First-principles data

Task: estimate the HSE06 result for Ta4CaO11 (P6_322, No. 182).
Answer: formation energy -3.1 eV per atom

Q: What does r2SCAN give for PtBaSi3 (I4mm, No. 107)?
A: The density is 7.01 g/cm³, the cohesive energy is 4.99 eV/atom and the states at Fermi level is 0.33 per eV per atom.